DFT results

According to a mean-field microkinetic model on optB88-vdW//rev-vdW-DF2 (worse than guessing on published processes), thermal ALD of Ni2Si on Ni-terminated δ-Ni2Si(100) (axes b < a < c) from Ni(iPr-amd)2, then SiH3Cl (doses: 10 Pa for 2 s then 100 Pa for 10 s, with 5 s purges, iPr-amd: N,N'-diisopropylacetamidinate) (remark: this model missed its lab check; growth from the precursor alone may be false; the model has no sink for the precursor's carbon, so any that stays limits growth; saturation is unsure, as dense layers rebuild the surface; unlimited, CVD-like growth from an endless supply of gas, off the film's composition, with solid C favoured; the precursor alone deposits more if its residues can form a compound; the cycles swing, perhaps falsely, and their mean is taken) has a net growth per cycle (GPC) of Ni at 300 °C of 160 atoms/nm² and a net growth per cycle (GPC) of Si at 300 °C of 310 atoms/nm².